Computed values

Calculations on SiBiTe3 (space group P-31m) with DFT (LDA) yield an average volume per atom of 31.9 Å³/atom.

With DFT-PBEsol, we obtain for a Sn-for-Sb substitution (site 1 of 2) in Ca8Sb5Te (space group I-4) (1/10 substitution) a substitution energy of 1.29 eV.

Calculations on the SrMn2F6 (10-11) surface (space group P-31m) (slab thickness = 3.5 Å) with PET-OMat-S (machine-learned potential) yield a surface energy σ of 0.44 J m-2.

Calculations on the FeCo3Ni8 (10-10) surface (space group P-31m) (slab thickness = 7.4 Å) with DFT-r2SCAN (remark: doubtful: it includes the strain energy of another functional's geometry) yield a surface energy σ of 2.58 J m-2.

Calculations on a free-standing 2D crystal of indium(III) bromide (space group C2/m) (2-layer slab) with r2SCAN+D3(BJ) yield a theoretical Eg of 3.35 eV.

With PET-OMat-S (machine-learned potential), we obtain for a Ba-for-Rb substitution in Rb2AcOsO6 (space group Fm-3m) (1/8 substitution) a substitution energy of -2.64 eV.

Calculations on D022 NbAl3 (space group I4/mmm) with SevenNet-0 (machine-learned potential) yield an average volume per atom of 16.1 Å³/atom.

Calculations on a Pb-for-In substitution in InGaAl2O6 (space group R3m) (1/4 substitution) with DFT-r2SCAN yield an a-axis lattice constant of 3.171 Å, a length of lattice vector c of 36.03 Å, a ⟨d⟩ from the doped site to its 6 NNs of 2.277 Å and a relative change in volume per atom of 1.584 %.